First-principles data

We ran PBEsol on the copper zinc aluminum telluride CuZn<sub>2</sub>AlTe<sub>4</sub> (No. 40) and found that its electron effective mass m* is 0.12 m₀.
When PbS (Fm-3m) is measured, the electron mass is 0.16 m_e (300 K, n-type, 1-17e17 cm-3, apparent Faraday mass assuming spherical energy surfaces, Faraday rotation). When the lead sulfide PbS (No. 63) is calculated with rev-vdW-DF2, the electron effective mass m* is 0.23 m₀.
When CBr4 (I-42m) is calculated with LDA, the electron effective mass m* is 0.92 m₀.
When GeAs<sub>4</sub>STe<sub>6</sub> (No. 164) is calculated with LDA, the electron effective mass m* is 0.15 m₀.
We ran HSE06+D3(BJ) on C3H12BN (R3m) (remark: doubtful) and found that its electron effective mass m* is 0.86 m₀.
We ran MGGAC on CSe<sub>2</sub> (No. 60) (remark: doubtful) and found that its electron effective mass m* is 1.41 m₀.
We ran SCAN+rVV10 on Sc<sub>2</sub>Al<sub>3</sub>BN<sub>6</sub> (No. 146) (remark: doubtful) and found that its electron effective mass m* is 2.69 m₀.
We ran BLYP on GeHfO<sub>3</sub> (No. 221) (at 12 GPa) and found that its electron effective mass m* is 0.29 m₀.
We ran PBEsol on In<sub>2</sub>CS (No. 122) (+4.5% axial strain along [110] at fixed cross-section) and found that its electron effective mass m* is 0.05 m₀.
When ordered PbMg<sub>0.5</sub>Hg<sub>0.5</sub>S<sub>2</sub> (No. 25) is calculated with TASK (remark: doubtful: the gap is so narrow that the bands may be inverted), the electron effective mass m* is 0.22 m₀.
When β-CuCNS (No. 160) (under uniaxial strain of +1.6% in the [11-20] direction) is calculated with HSE06, the electron effective mass m* is 0.51 m₀.
We ran HSE06+D3 on ordered Hf<sub>0.5</sub>Zr<sub>0.5</sub>S<sub>1.75</sub>Se<sub>0.25</sub> (No. 156) (under uniaxial strain of +2% in the [0001] direction) and found that its electron effective mass m* is 0.64 m₀.